Simulation summary

Crystal	Space group	System	Theory	Remark	Net moment [μB/atom]
MgMnSn	P4/nmm	spins ferromagnetic	v2-sregTM	-	0.81
Co2AlInO8	P-1	-	r2SCAN meta-GGA	-	0.33
Mn2Au5Si	Pbam	-	DFT-LDA	-	1.04
CrVMoN3	P3m1	-	DFT (PBEsol)	doubtful	0.20